Calculated properties

Mo3Ta5(010) slab (space group C2/m, no. 12), 8.0 Å thick / HISS (remark: doubtful: it includes the strain energy of another functional's geometry) / surface energy: 3.46 J/m2
GaInZn2Sr(100) slab (space group I4mm, no. 107), 6.6 Å thick / HSE06 (remark: doubtful: it includes the strain energy of another functional's geometry) / surface energy: 0.86 J/m2
ScZrZn2 (space group Cmcm), (010) surface, 14.0 Å film / LDA (remark: doubtful: it includes the strain energy of another functional's geometry) / surface energy: 1.70 J/m2
RbLi2F3 (space group Immm), (100) surface, 5.8 Å film / HSE06 / surface energy: 0.39 J/m2
ScBa2O4(100) slab (space group I4/mmm, no. 139), 10.3 Å thick / HSE06 (remark: doubtful: it includes the strain energy of another functional's geometry) / surface energy: 0.73 J/m2
RhNb5Ta4(110) slab (space group P4/mmm, no. 123), 9.2 Å thick / PET-MAD-S 1.6 (machine-learned potential) / surface energy: 2.35 J/m2
BiCaO2I(110) slab (space group Cmcm, no. 63), 15.7 Å thick / LDA (remark: doubtful: it includes the strain energy of another functional's geometry) / surface energy: 0.89 J/m2
Al3AgTi2(11-20) slab (space group P3m1, no. 156), 4.4 Å thick / r²SCAN / surface energy: 1.44 J/m2